Task: estimate the r2SCAN meta-GGA result for CsTa₁₀Nb₄W₁₂S₄ (P4/mmm).
Answer: atomic volume 18.4 Å3/atom

Task: estimate the r2SCAN meta-GGA result for cubic Co$_{2}$GaAl (Fm-3m, #225).
Answer: atomic volume 11.5 Å3/atom

Q: What does r²SCAN+rVV10 give for In2SiSe3 (P-1)?
A: The atomic volume is 27.6 Å3/atom.

Task: estimate the r²SCAN+U result for BiCoO4 (P2/c).
Answer: atomic volume 10.8 Å3/atom